Ba$_2$CuMgFe$_2$F$_{14}$ in C2/c
functional: r²SCAN+U
V/N: 13.1 A^3/atom